DFT results

Compound	System	Method	Remark	¹⁷O NMR quadrupolar coupling parameter C_Q [MHz]
amorphous InGaZnO4 with a low mass density of 4.75 g cm⁻³	O atom (bonded to 3 In and 1 Ga at 1.97 to 2.31 Å), defect-free, melt-quenched sample 7	HSE06 on r²SCAN geometries	such values missed their lab check; a learned potential made the glass	2.24